DFT results

1. amorphous oxide with a metal composition of In:Ga:Zn = 1:3:2, O atom (bonded to 2 Ga and 1 Zn; 3.09 Å from the defect) at an O vacancy (charge 0; the missing O was bonded to 2 Ga and 1 Zn; nearest metals Ga at 1.5 Å, Ga at 1.6 Å, Zn at 1.9 Å, Ga at 3.5 Å and Zn at 3.5 Å): r2SCAN (remark: such values missed their lab check; a learned potential made the glass) ¹⁷O NMR quadrupolar coupling parameter C_Q 4.75 MHz, EFG asymmetry parameter η 0.23